DFT results

r2SCAN+rVV10//rev-vdW-DF2 predicts that cyclo[C(C(C)(CH2))CCC(CH3)(O)CHCH] adsorbed on Ru(10-11) (remark: the same calculation in rev-vdW-DF2 missed its lab check) has a formation energy taking CH₄(g), H₂O(g) and H₂(g) as reference states of 9.82 eV.
RPBE//rev-vdW-DF2 gives SiC/Mo(110) (remark: the same calculation in rev-vdW-DF2 missed its lab check) a formation energy taking CH₄(g), SiH₄(g) and H₂(g) as reference states of 0.63 eV.